First-principles data

Q: What does HSE03 give for a two-dimensional structure of monoclinic HfSbTe4 (C2/m) (2 layers thick)?
A: The density of states within about 0.2 eV of the Fermi level is 0.337 states/eV per atom.

Q: What does hybrid DFT (HSE06) give for the point defect Sn_Cu⁰ (site 1 of 6) in orthorhombic intermetallic NiCu11Sn4 (Pmm2) (32 atoms per supercell, pure elements as reference) (remark: doubtful: it includes the strain energy of another functional's geometry)?
A: The defect formation energy is 1.6 eV.

Q: What does SevenNet-0 (machine-learned potential) give for the (010) surface of Mn2ZrWO8 (Cmmm) (3.5 Å film) (remark: not the ground state)?
A: The surface energy is 0.4 J/m2.

Q: What does MS-PBEl give for the point defect Pt_Cu (site 2 of 3) in orthorhombic intermetallic Sr4Cu3Ga (Pmm2) (1 out of 12)?
A: The density of states within about 0.4 eV of the Fermi level is 0.651 states/eV per atom.

Task: estimate the EV93 result for the point defect Au_Ni (16-fold site) in cubic intermetallic NbNi5 (F-43m) (5% Au doping).
Answer: density of states within about 0.4 eV of the Fermi level 0.882 states/eV per atom

Q: What does rVV10 give for NbTeS (Cm)?
A: The density of states within about 0.4 eV of the Fermi level is 0.854 states/eV per atom.

Task: estimate the WC result for the (110) surface of SrNi2In2 (C2/m) (11.4 Å film).
Answer: work function 3.7 eV

Task: estimate the BLYP result for the (100) face of tetragonal iridium palladium silicide (Ir2PdSi2) (P4/mbm) (slab thickness = 14.0 Å).
Answer: density of states within about 0.2 eV of the Fermi level 0.408 states/eV per atom

Q: What does SOGGA11 give for the point defect V_Se⁰ (site 1 of 5) in trigonal ordered In0.875Ga0.125Te0.375Se0.625 (P3m1) (48 atoms per supercell, pure elements as reference) (remark: doubtful: it includes the strain energy of another functional's geometry)?
A: The defect formation energy is 1.8 eV.

Q: What does DFT (PBEsol) give for FeSeS (P21/c)?
A: The bulk modulus is 154 GPa.

Task: estimate the r2SCAN+SOC result for the (10-10) face of hexagonal intermetallic VNiGa (P6_3/mmc) (slab thickness = 10.7 Å).
Answer: work function 5.1 eV

Q: What does DFT (PBEsol) give for the (110) face of tetragonal intermetallic ScNi5Al4 (P4/mmm) (slab thickness = 4.1 Å)?
A: The work function is 4.4 eV.